Computed values

o-hafnium dioxide (Pca21), (V_O + Y_Hf) complex, charge 0, spin 1/2, on the O site with 3 Hf at a mean 2.10 Å, about C1 symmetry, nucleus: Hf with 6 O at 2.02 to 2.22 Å, 3.57 Å from the atom with the most spin | r2SCAN on HSE06 geometries (remark: the electron may be partly the host's own) | atomic spin population (Voronoi partitioning): 0.163 electrons
amorphous indium gallium zinc oxide with an atomic ratio of In:Ga:Zn = 3:2:1, O atom (of a hydroxyl; neighbours Ga at 1.87 Å (which has 4 O), In at 2.18 Å (6 O); H at 1.028 Å; 1.03 Å from the defect) at interstitial H (charge +1; as a hydroxyl; nearest metals Ga at 2.3 Å, Zn at 2.5 Å, Ga at 2.7 Å, In at 2.7 Å and Ga at 3.0 Å) | HSE06 ΔSCF on r2SCAN geometries (remark: a learned potential made the glass; without the cell's charged background, about 0.2 eV higher per unit of positive charge) | O 1s XPS binding energy shift vs. the mean over O atoms in the defect-free film: 1.15 eV
Zn replacing Cu at the (211) twin in θ CuAl2, solute on the Cu site 2.8 Å away from the interface plane, boundary area of 0.74 nm² per solute atom | DFT-r2SCAN (remark: not checked against measurements) | E_seg relative to a substitutional site in bulk CuAl2 (negative if bound): 0.12 eV
amorphous Ga-Zn oxide (Ga:Zn = 5:1), O atom (bonded to 2 Ga and 1 Zn at 1.84 to 2.06 Å), defect-free, quenched sample 3 | LAK on r2SCAN geometries (remark: such values missed their lab check; a learned potential made the glass) | ¹⁷O NMR quadrupolar coupling parameter C_Q: 4.79 MHz
bond-breaking step MoCl5* → MoCl4* + chlorine adatom on molybdenum (321) with a preadsorbed NH density of 10.8 nm⁻², 1.11 nm² surface supercell | rev-vdW-DF2 (remark: the saddle has no imaginary mode on a rigid slab; the layer rearranges into a higher form than its reference, and a lower one may exist) | breaking Mo-Cl bond distance at the TS: 3.04 angstrom | Bader charge on the adsorbate in the transition state (net): -1.77 e | ΔZPE‡ (forward): -0.01 eV
Mg solute atom at a CSL interface of Cu(111) and W(110), lowest-energy site, 1 solute per 1.11 nm², 10:8 coincidence of surface cells, 5.3° rotation, W strained -0.3% and -2.3% | DFT-r2SCAN (remark: an idealized interface, with no sites tried inside the W) | minimum Mg-Cu distance from the solute: 2.55 angstrom | net atomic charge of the Mg solute (Bader): 1.59 e | atomic volume of the Mg solute (Voronoi): 12.4 Å3
gallium(III) nitride, (Cd_Ga + B_Ga) complex, charge 0, spin 1/2, about C1 symmetry, nucleus: N with 1 B at 1.61 Å, 2 Ga at 2.03 to 2.04 Å and 1 Cd at 2.35 Å, with the most spin | r2SCAN on HSE06 geometries | e²Qq/h (¹⁴N): 2.93 MHz | atomic spin population (Voronoi partitioning): 0.541 electrons
diamond cubic Si (Fd-3m), Pt on Si's site next to interstitial C, net spin 1 μB at charge +1 and 0 μB at charge 0, in a metastable form at charge 0 | DD-r2SCAN (remark: the same atoms are lower as another defect) | configuration coordinate displacement ΔQ for the +1/0 transition: 1.00 amu^½ Å | maximum displacement of any atom between the q = +1 and q = 0 geometries: 0.06 angstrom
hafnium zirconate (Pc), Pt_Hf center, polar orthorhombic phase, Hf and Zr in alternate (001) planes, charge -3, spin 1/2, about C1 symmetry, nucleus: O with 1 Pt at 2.00 Å, 2 Zr at 2.04 to 2.44 Å and 1 Hf at 2.20 Å, 2.0 Å from the atom with the most spin, mean of 2 alike | DFT-HSE06 (remark: this charge is never the stable one) | ¹⁷O principal hyperfine coupling constant (smallest in magnitude): -2.96 MHz | intermediate-magnitude principal value of the ¹⁷O hyperfine tensor: -3.70 MHz | ¹⁷O principal hyperfine coupling constant (largest in magnitude): -10.2 MHz | core-polarization contribution to the ¹⁷O isotropic hyperfine coupling constant: 0.84 MHz
unsupported 6-cation-layer HfO2 (001) slab cleaved from the monoclinic P21/c phase, 2×1 cell, bare faces, 2 neodymium in place of hafnium and 1 oxygen vacancy per 53 Å² cell, dopants in the first cation layer from the surface | r2SCAN+rVV10 (remark: this method missed its lab check; includes a lasting rearrangement of the host; the doped film is only metastable with the dopants in the middle) | segregation energy from the film center, negative if favorable: -1.602 eV per Nd
β-Ga2O3 (C2/m), Be on Ga's site next to Si on Ga's site, charge +1, spin 1/2, on the Ga site with 4 O at a mean 1.84 Å and the Ga site with 4 O at a mean 1.84 Å, about Cs symmetry, nucleus: Si with 4 O at 1.64 to 1.65 Å, part of the defect, 3.22 Å from the atom with the most spin | r2SCAN on HSE06 geometries (remark: the isotropic part lacks core polarization) | ²⁹Si a_iso: 0.79 MHz | b(²⁹Si) (A∥ = a + 2b): -0.45 MHz
the aqueous equilibrium [Ge(H2O)4]²⁺ + C2H3O2⁻ ⇌ [Ge(C2H4O2)(OH)(H2O)]⁺ + 2 H2O, ligand, in any protonation state: acetate | LC-ωPBE-D3(BJ)/SMD//B3LYP-D4 with no outer waters (remark: the same calculation in ωB97M-V/SMD missed its lab check; the method's mean absolute error on like measurements is 10.4 log units) | log₁₀ K_bind (25 °C): 18.5
antipolar orthorhombic (Pbca) Hf0.75Zr0.25O2 with La on 6.25% of the cation sites and compensating vacancies on 1.56% of the O sites, stress-free, one quasi-random Hf23Zr7La2O63 cell | HSE06 on r2SCAN+rVV10 geometries (remark: not checked against measurements) | ΔE_HOMO relative to the polar Pca2_1 phase, aligned at the anions: -0.03 eV | CBO with respect to the polar Pca21 phase, aligned at the anions: 0.09 eV
O on the N site at the 180° domain boundary on the (11-20) plane in wurtzite GaN, (11-20) armchair IDB, defect in the +1 charge state, 114 Å² of wall per defect, wall constrained to stay flat while moving | r2SCAN on r2SCAN+rVV10 geometries (remark: not checked against measurements; uncorrected for its images' field, which can attract the wall) | activation energy for the domain wall to step through the defect (easier direction): 2.111 eV | ΔE‡ of the domain-wall step through the defect, harder direction: 2.111 eV | E_a for domain-wall motion past the defect (overall, easy direction): 2.421 eV | highest overall energy barrier for domain-wall motion past the defect in the harder direction: 2.421 eV
8-formula-unit SrTiO3 perovskite supercell with 1 Ba substituted for Sr and 1 Hf for Ti, one quasi-random cell, stress-free, space group R3, pseudocubic axes a ≤ b ≤ c | r2SCAN+rVV10 (remark: not checked against measurements; the cell is polar, so this may be a frozen ferroelectric's response; omits the quantum motion that keeps real SrTiO3 non-polar; includes local shifts around the defects) | ionic polarization calculated from formal charges: 15.6 μC/cm2
missing nitrogen atom with 2 added hydrogen atoms near the interface of Si3N4 with the polar faces of GaN, depth 1.5 Å in a-Si3N4 from interface 1 with the Ga face (0001) of GaN | HISS (remark: one site in one model; shallow levels aren't counted; the passivant doesn't stay bonded at the defect; the defect moves or rebonds away from this site) | preferred charge state in the p-type limit (Fermi level at the GaN VBM): 3 e | stable charge state at the CBM of GaN: -1 e
pristine (110) face of RuO2, ordered monolayer of the sulfonic acid C4H10O3S (R-SO3H → RSO3* + H*, R = butyl, H* on a surface anion) | r2SCAN+rVV10 on rev-vdW-DF2 geometries (remark: this kind of calculation missed its lab check; r2SCAN+rVV10's magnetism here may be an artefact; at one density or more, not every molecule is bonded to the surface; at one density or more, without spin, though the layer may be magnetic) | most stable coverage by energy per molecule (among 2.55, 3.4 and 5.1): 2.55 molecules/nm²
gas-phase dissociative electron attachment e⁻ + V(NtBu)H3 → VH3⁻ + NtBu | PBE0-D3(BJ)//ωB97X-D3(BJ) (remark: not checked against measurements; the double hybrid and the other functionals disagree) | 0 K thermochemical limit for the reaction: 2.45 eV
N-doped Σ7 (321)[-111] symmetric tilt grain boundary in fcc Cu, 0.96 nm² per solute atom | DFT-r2SCAN (remark: only its sign was checked against measurements) | change in ideal work of separation per segregant atom, Rice-Wang thermodynamic model, segregant at its most favourable site on either fracture surface (negative if embrittling): -0.50 eV | change in ideal work of separation per area, solute in its most stable free-surface site on either side: -0.08 J m⁻²
dinickel silicide (Pnma), freestanding [001]-oriented nanowire, 0.64 nm in diameter,, 21 atoms per unit cell, composition Ni14Si7, T = 300 K, transport along the wire axis | DFT-r2SCAN (remark: not checked against measurements; magnetic here, unlike the bulk, perhaps spuriously; functionals differ widely on its moments; another spin state competes; another spin state is nearly tied, and may conduct very differently) | ballistic conductance G with a rigid -0.1 eV shift of the Fermi level: 2.74 G₀ | ballistic conductance G with a rigid +0.1 eV shift of the Fermi level: 2.48 G₀
threefold-coordinated Si atom with one dangling bond and three N neighbours, near the interface between Si3N4 and the polar faces of Al0.25Ga0.75N, 1.0 Å into the amorphous Si3N4 from interface 2, the N face, (000-1), of Al0.25Ga0.75N against Si3N4, total charge 0, reaction: Si-H + HCl → Si-Cl + H2 | HSE06 + transition-state theory with a kT/h prefactor (remark: one path at one site in one model; not checked against measurements) | lg(k_f/s⁻¹), ZPE-corrected, at 125 °C: 5.4 | lg(k_f/s⁻¹), ZPE-corrected, at 400 °C: 8.7 | log10 k_−1 (k_−1 in s⁻¹, reverse step, ZPE-corrected) at 125 °C: 3.8 | log10 k_−1 (k_−1 in s⁻¹, reverse step, ZPE-corrected) at 400 °C: 7.8
galena (PbS) (Fm-3m), interstitial K | r2SCAN+rVV10 with HSE06 band edges + a hydrogenic model with r2SCAN's band mass (remark: a lower state may be missing; spin-orbit coupling matters here, and is left out; this method missed its lab check) | donor level (+/0) above E_v: 0.80 eV | donor level (+/0) below E_c: 0.00 eV
capacitor at V = 0 (film: wurtzite Al0.75Y0.25N (0001), both electrodes: ZrN (111) with N termination), single-domain film of 8 cation layers, zigzag-chain ordering of the minority cation, NaCl-type ZrN coherently strained to the film | PBEsol on r2SCAN+rVV10 geometries (remark: the same calculation in r2SCAN+rVV10 missed its lab check; an electrode reconstructed; an interface reacted; includes any change in the interface's bonding) | Φ_n(P away from electrode) − Φ_n(P toward electrode): 0.75 eV
orthorhombic antimony(III) selenide, K_Sb center, Wyckoff position 4c, coordinated by 6 Se at an average distance of 2.95 Å | DD-RSH-CAM (remark: a further charge may be stable) | highest thermodynamically stable charge state: 0.00 e | lowest stable net charge: -2 e